## LiBa3Zn2Si3 (P-62m)
r2SCAN+rVV10 results
ρ_calc: 4.32 g/cm³
energy relative to the most stable decomposition products: 53 meV atom⁻¹
cohesive energy per atom: 3.30 eV/atom
Fermi-level density of states: 0.32 per eV per atom

## rock-salt TaC (Fm-3m)
r2SCAN+rVV10 results
modulus of rigidity: 236 GPa
elastic modulus (E): 576 GPa
lab value: shear modulus 220 GPa (B1, 300 K), Young's modulus 560 GPa

## ZnSnAsP (I212121, #24)
HSE06 results
calculated electronic band gap: 1.1 eV

## Sb(BO3)(TeO3) (P-1, #2)
r2SCAN+rVV10 results
ρ_calc: 5.11 g/cm³
energy relative to the most stable decomposition products: 47 meV atom⁻¹
cohesive energy per atom: 4.84 eV/atom